DFT results

At the r²SCAN level, Ti4TaNi5Sn5 [R3m] (remark: metallic, and in good metals electrons carry most of the heat) shows a B/G ratio of 1.84, a P-wave velocity V_P of 5.51 km s⁻¹, a shear sound velocity of 3.09 km s⁻¹, an average sound velocity of 3.44 km s⁻¹, a Debye temp. of 397 K and a minimum lattice thermal conductivity κ_min of 0.97 W/mK.

At the r²SCAN level, RhPt2 [#71] (remark: metallic, and in good metals electrons carry most of the heat) shows a B/G ratio of 2.50, a P-wave velocity V_P of 4.54 km s⁻¹, a shear sound velocity of 2.32 km s⁻¹, an average sound velocity of 2.60 km s⁻¹, a Debye temp. of 314 K and a minimum lattice thermal conductivity κ_min of 0.84 W/mK.

At the r²SCAN level, Ba2SrPd2 [#127] (remark: metallic, and in good metals electrons carry most of the heat) shows a B/G ratio of 1.97, a P-wave velocity V_P of 2.95 km s⁻¹, a shear sound velocity of 1.62 km s⁻¹, an average sound velocity of 1.81 km s⁻¹, a Debye temp. of 168 K and a minimum lattice thermal conductivity κ_min of 0.33 W/mK.

At the r²SCAN level, zavaritskite (bismuth oxide fluoride) [#129] shows a B/G ratio of 3.09, a P-wave velocity V_P of 3.94 km s⁻¹, a shear sound velocity of 1.87 km s⁻¹, an average sound velocity of 2.11 km s⁻¹, a Debye temp. of 257 K and a minimum lattice thermal conductivity κ_min of 0.72 W/mK.

According to r2SCAN+rVV10, C13H14FIN2 [#2] has a B/G ratio of 2.14, a P-wave velocity V_P of 3.17 km s⁻¹, a shear sound velocity of 1.70 km s⁻¹, an average sound velocity of 1.90 km s⁻¹, a Debye temp. of 262 K and a minimum lattice thermal conductivity κ_min of 0.79 W/mK.

At the r2SCAN+rVV10 level, BaPtCuBi2 [#11] (remark: metallic, and in good metals electrons carry most of the heat) shows a B/G ratio of 2.95, a P-wave velocity V_P of 3.10 km s⁻¹, a shear sound velocity of 1.50 km s⁻¹, an average sound velocity of 1.68 km s⁻¹, a Debye temp. of 170 K and a minimum lattice thermal conductivity κ_min of 0.39 W/mK.

According to r²SCAN, Ba3Al2Sn4 [C2/m] (remark: metallic, and in good metals electrons carry most of the heat) has a B/G ratio of 1.55, a P-wave velocity V_P of 3.63 km s⁻¹, a shear sound velocity of 2.14 km s⁻¹, an average sound velocity of 2.37 km s⁻¹, a Debye temp. of 221 K and a minimum lattice thermal conductivity κ_min of 0.43 W/mK.

At the r2SCAN+rVV10 level, SiAsTe3 [#148] shows a B/G ratio of 1.72, a P-wave velocity V_P of 3.03 km s⁻¹, a shear sound velocity of 1.74 km s⁻¹, an average sound velocity of 1.93 km s⁻¹, a Debye temp. of 185 K and a minimum lattice thermal conductivity κ_min of 0.38 W/mK.

According to r²SCAN, CaZn11Al [C2/m] (remark: metallic, and in good metals electrons carry most of the heat) has a B/G ratio of 1.51, a P-wave velocity V_P of 4.88 km s⁻¹, a shear sound velocity of 2.90 km s⁻¹, an average sound velocity of 3.21 km s⁻¹, a Debye temp. of 383 K and a minimum lattice thermal conductivity κ_min of 0.95 W/mK.

At the r2SCAN+rVV10 level, K2EuSiSe5 [#14] shows a B/G ratio of 1.94, a P-wave velocity V_P of 3.36 km s⁻¹, a shear sound velocity of 1.85 km s⁻¹, an average sound velocity of 2.07 km s⁻¹, a Debye temp. of 203 K and a minimum lattice thermal conductivity κ_min of 0.43 W/mK.

According to r2SCAN+U, lithium vanadium fluorophosphate [#2] has a B/G ratio of 1.62, a P-wave velocity V_P of 7.01 km s⁻¹, a shear sound velocity of 4.08 km s⁻¹, an average sound velocity of 4.53 km s⁻¹, a Debye temp. of 608 K and a minimum lattice thermal conductivity κ_min of 1.7 W/mK.

According to r2SCAN+rVV10, InVTe2O8 [P21/c] has a B/G ratio of 1.54, a P-wave velocity V_P of 4.15 km s⁻¹, a shear sound velocity of 2.45 km s⁻¹, an average sound velocity of 2.71 km s⁻¹, a Debye temp. of 336 K and a minimum lattice thermal conductivity κ_min of 0.87 W/mK.